Crystal; Space group; Case; Theory; Remark; Result
PtPd5; C2/m, monoclinic; neutral interstitial hydrogen atom (H_{i}), supercell size: 36 atoms, chemical potential limit: Pt-rich; r2SCAN meta-GGA; -; formation energy 0.0 eV
B5N4P; Imm2, orthorhombic; neutral boron vacancy (V_{B}) (next to 3 N), 70-atom simulation cell; r2SCAN meta-GGA; -; max. displacement of host atoms 0.261 angstrom
Si8CGe7; Pm, monoclinic; gallium-on-silicon substitution (Ga_{Si}) (site 4 of 8), 6.25% Ga doping; HSE06 hybrid DFT; -; density of states within about 0.4 eV of the Fermi energy 0.106 states/eV per atom
6H-BaRuO3; P63/mmc; Ti substituting for Ru (site 2 of 2), 1 in 6; HSE06 hybrid DFT; doubtful: the cells may be in different spin or electronic states, so their differences needn't come from the stated change; density of states within about 0.4 eV of the Fermi energy 0.088 states/eV per atom
LaSmN2; P4/mmm, tetragonal; -; MACE-MPA-0 (machine-learned potential); -; Debye characteristic temperature from elastic data 420.1 K
Sr4GaBi; C2/c; (001) surface, 12.3 Å film; r2SCAN meta-GGA; -; "mean nearest-neighbour distance 3.266 angstrom; film thickness measured between the outermost atomic centers 10.79 angstrom; minimum interatomic distance 3.178 angstrom"
LuScS2Br2; -; Te substituting for Br (next to 2 Lu) in a sheet, 1 in 12; HSE06 hybrid DFT; -; "a 3.876 angstrom; lattice constant b 5.183 angstrom; thickness d from the bottommost to the topmost atom 6.326 angstrom; mean dopant-site bond length (CN = 2) 3.034 angstrom; relative change in area per atom 0.350 %"
YAu6Al; C2/m, monoclinic; -; r2SCAN meta-GGA; -; frequency of the lowest Γ-point optical mode (negative values denote imaginary frequencies) 48.14 cm-1
BaSr2RhO5; Immm, orthorhombic; (010) surface plane, t_film = 8.9 Å; r2SCAN meta-GGA; -; E_vac − E_F 3.8 eV
Y3PdAuAgIn3; P3; neutral Y-on-In antisite, 27-atom cell; GAM; -; density of states within about 0.4 eV of the Fermi energy 0.611 states/eV per atom
Hf2CN; R3m, rhombohedral; neutral carbon vacancy (V_{C}), 28-atom supercell, elemental reference states; vdW-DF3-opt1; doubtful: it includes the strain energy of another functional's geometry; formation energy 2.2 eV
Sc2TiNi9; P4/mmm, tetragonal; neutral interstitial boron atom (B_{i}), 48-atom supercell, elemental reference states; r2SCAN+rVV10; doubtful: it includes the strain energy of another functional's geometry; formation energy -2.3 eV